Simulation summary

| formula | space group | case | method | remark | distance between the Al-Al neighbours that the load stretches most (at 35% shear strain) [Å] |
|---|---|---|---|---|---|
| Al2Pt | Fm-3m | fluorite-type structure, in shear on (111) along [11-2], other stresses relaxed | r2SCAN | past the first instability in r2SCAN | 3.838 |